{"compound": "AlH2(N(CH3)3)(ads) → AlH2(ads) + N(CH3)3(ads) on IrAl(110) (Al/Ir-terminated)", "method": "harmonic transition-state theory on RPBE//rev-vdW-DF2", "remark": "a bond is so stretched that an adsorbate may be little more than its pieces; only an estimate, as no saddle converged", "log10 of the forward rate constant in s⁻¹ (200 °C)": 7.4, "log10 of the forward rate constant in s⁻¹ (300 °C)": 8.6, "log10 of the forward rate constant in s⁻¹ (400 °C)": 9.4, "log10 of the backward rate constant in s⁻¹ (300 °C, per site at unit coverages)": 11.1}
{"compound": "dissociation of adsorbed MoOCl2 into adsorbed MoOCl and Cl on Mo(111)", "method": "optB88-vdW//rev-vdW-DF2", "remark": "the same calculation in rev-vdW-DF2 missed its lab check", "activation barrier from the adsorbed reactant [eV]": 0.28}
{"compound": "individual Ir adatom on Ir(111) with a 25% monolayer coverage of Cl", "method": "PBEsol", "remark": "the same calculation in r2SCAN+rVV10 missed its lab check on metal adatoms; a lower site may have been missed; the added element's arrangement is assumed; one such structure, met by chance", "adsorption energy from the free atom, once it has entered or rearranged the surface [eV]": -7.121}
{"compound": "WN", "space_group": "Pm-3m", "system": "Si on W's site", "method": "PBEsol on r2SCAN geometries", "remark": "not checked against measurements", "solution energy (against bulk Si and bulk W) [eV]": 2.15}